low-density a-InGaZnO4 (ρ = 5.53 g/cm³), Ga atom (bonded to 4 O at 1.83 to 1.87 Å), undefected host, quenched structure no. 8
functional: HSE06 on r2SCAN geometries
remark: such values missed their lab check; a learned potential made the glass
quadrupole coupling C_Q of ⁷¹Ga: -15.1 MHz